Simulation summary

| Formula | Symmetry | System | Method | Remark | Result |
|---|---|---|---|---|---|
| HfSiO₄ (hafnium(IV) silicate) | I4₁/amd | La substitutional on Hf (La_Hf), charge +1, spin 1, about C1 symmetry, nucleus: La with 8 O at 2.31 to 2.46 Å, part of the defect, 4.84 Å from the atom with the most spin | PBEsol on HSE06 geometries | the defect's images may have set the spin's place; the isotropic part lacks core polarization | isotropic ¹³⁹La hyperfine coupling a 4.75 MHz; axial ¹³⁹La hyperfine coupling b (A∥ = a + 2b) -7.92 MHz |
| wurtzite gallium mononitride | - | Cd substitutional on Ga neighboring a Si substitutional on Ga (Cd_Ga–Si_Ga), charge 0, atom: Cd with 4 N at 2.17 to 2.23 Å, part of the defect | r²SCAN | - | Bader charge of Cd (ground state) 0.99 e |